Simulation summary

Pd₃Co₄Ni (space group Pm)
functional: MACE-MPA-0 (machine-learned potential)
volume: 12.8 Å³/atom

LaCoAuGa2 (space group P4/nmm)
functional: WC
density of states within about 0.2 eV of the Fermi level: 0.846 states/eV per atom

CrNbO₃ (space group R-3)
functional: DFT-LDA
density of states within about 0.2 eV of the Fermi level: 0.449 states/eV per atom
spin polarisation near the Fermi level: 15.47 %
largest spin moment on one atom: 2.201 μB

hexagonal perovskite BaNiO₃, +2% biaxial strain in the (0001) plane
functional: hybrid DFT (HSE06)
strain normal to the (0001) plane: -0.450 %

η-AuSn₄ (space group Ccce), +3.6% uniaxial strain along [100]
functional: DFT (PBEsol)
remark: doubtful
energy relative to the unstrained cell: 5.743 meV/atom

InB₄PSb₄ (space group I-4)
functional: evGW0@r2SCAN
calculated smallest direct gap: 1.644 eV

Mg₂SOCl₂ (space group C2)
functional: HSE06+D3
mean electron effective mass: 0.51 m_e

URh₂Si₂ (space group P4/nmm)
functional: DFT (r2SCAN)
density of states within about 0.2 eV of the Fermi level: 0.878 states/eV per atom
spin polarisation near the Fermi level: 51.11 %
largest spin moment on one atom: 2.305 μB
expt.: URh2Si2 (ThCr2Si2 type, I4/mmm): ordered moment = 1.95 μB (for U)

Ti₂W₂Cu₃ (space group P3m1)
functional: DFT (r2SCAN)
formation energy: 0.06 eV/atom

ZrFeGa₅ (space group P4/mmm)
functional: revTPSS
reflectance at 589 nm: 48.81 %
refractive index at 589 nm: 4.082
extinction coefficient at 589 nm: 2.464
refractive index at 193 nm: 1.260
extinction coefficient at 193 nm: 2.909

CuHg₂AlSe₄ (space group Cm)
functional: PET-OMAD-S (machine-learned potential)
remark: without LO-TO splitting
highest zone-center phonon frequency: 343 cm-1

In₂Ga₃As₂P₃ (space group Imm2)
functional: DFT (PBEsol)
formation energy: -0.27 eV/atom